{"formula": "half-Heusler NaMgP", "sg": "F-43m", "case": "carriers: holes", "xc": "a model fitted to full electron-phonon transport (PBEsol, on bands fitted to HSE06's, with spin-orbit coupling)", "optimised power factor S²σ for hole doping (directional mean, model calibrated on full matrix elements) [μW/(cm K²)]": 16}
{"formula": "ZnTe", "sg": "#216", "case": "carriers: holes", "xc": "a model fitted to full electron-phonon transport (PBEsol, on bands fitted to HSE06's, with spin-orbit coupling)", "optimised power factor S²σ for hole doping (directional mean, model calibrated on full matrix elements) [μW/(cm K²)]": 13}
{"formula": "beta-MgH₂", "sg": "#205", "case": "carriers: holes", "xc": "a model fitted to full electron-phonon transport (PBEsol, on bands fitted to HSE06's)", "optimised power factor S²σ for hole doping (directional mean, model calibrated on full matrix elements) [μW/(cm K²)]": 3.3}
{"formula": "AuCl", "sg": "#138", "case": "carriers: holes", "xc": "a model fitted to full electron-phonon transport (PBEsol, on bands fitted to HSE06's, with spin-orbit coupling)", "optimised power factor S²σ for hole doping (directional mean, model calibrated on full matrix elements) [μW/(cm K²)]": 30}